First-principles data

r2SCAN predicts that Al2Au2LaMg in P-3m1 has a colour CIELAB (L*) of 75, a colour CIELAB (a*) of -2, a colour CIELAB (b*) of -1 and a colour CIELAB (C*) of 2.
HSE06 gives C13H14N4O3S in P-1 a calculated band gap of 4.14 eV.